Computed values

BaSrF4 (space group R-3m) by GGA-PBEsol → elastic constant C33 109.7 GPa, elastic constant C44 32.82 GPa
Hf2Ge (space group I4/mcm), neutral Hf vacancy, 24-atom cell by GGA-PBEsol → mean outward relaxation of the nearest neighbours around the defect -0.005 angstrom, largest displacement magnitude among host-lattice atoms 0.173 angstrom
ZnPb5Te6 (space group C2/m) by r²SCAN → length of lattice vector a 7.886 angstrom, b-axis length 13.54 angstrom, length of lattice vector c 7.906 angstrom, mass density 7.811 g/cc, average nearest-neighbor distance 3.070 angstrom, average distance d_avg from Zn to the 6 nearest atoms 2.985 angstrom
MgZnO2 (space group P3m1) by GGA-PBEsol → isotropic shear modulus μ (Hill approximation) 42.84 GPa, Hill Young's modulus EH 115.9 GPa, elastic constant C11 198.1 GPa, elastic constant C12 112.4 GPa, elastic constant C13 98.43 GPa, elastic constant C33 169.6 GPa